First-principles data

## cubic diindium trioxide, point defect Ga(In), charge +1, spin 1/2, on the In site with 6 O at a mean 2.18 Å, about C1 symmetry, nucleus: In with 5 O at 2.09 to 2.19 Å, 2.54 Å from the atom with the most spin
DD-PBE0 on HSE06 geometries results
remark: the isotropic part lacks core polarization
¹¹⁵In isotropic hyperfine constant: -219 MHz
b(¹¹⁵In) (A∥ = a + 2b): -2.33 MHz